DFT results

HSE06 on r2SCAN geometries run on a-InGaZnO4 at a low density of 5.24 g/cm³, In atom (bonded to 6 O; to 5 O without the defect; 3.79 Å from the defect) at an O vacancy holding two H (charge 0; as two H on metals; the missing O was bonded to 2 Ga and 1 Zn; nearest metals Ga at 1.9 Å, Zn at 2.1 Å, Ga at 2.2 Å, In at 3.4 Å and Ga at 3.7 Å) (remark: such values missed their lab check, which had only other elements; a learned potential made the glass) finished: nuclear quadrupole interaction constant C_Q(¹¹⁵In) = 229 MHz
LAK + Boltzmann transport with a constant relaxation time run on LiHg3 (space group P63/mmc), r²SCAN geometry (remark: the same calculation in r2SCAN missed its lab check on Hall coefficients for a constant mean free path) finished: normal Hall coefficient at 295 K (low field along a, negative for n-type conduction) = -2.05 ×10⁻¹⁰ m³/C, low-field ordinary R_H (295 K, H ∥ c) = -2.41 ×10⁻¹⁰ m³/C, direction-averaged ordinary low-field Hall coefficient R_H at 295 K (negative for electrons) = -2.17 ×10⁻¹⁰ m³/C